Calculated properties

We ran hybrid DFT (HSE06) on FrK2Ag3Bi2 (space group R-3m) and found that its volume is 35.6 Å³/atom.

We ran MACE-MPA-0 (machine-learned potential) on MgHgZn2Te4 (space group Fmm2) and found that its volume is 32.7 Å³/atom.

We ran hybrid DFT (HSE06) on Al₂Cu₂Pt₃Pd (space group Fmm2) and found that its volume is 13.7 Å³/atom.

We ran DFT (PBEsol) on Ag₃SiTe₄ (space group I-42m) and found that its volume is 29.4 Å³/atom.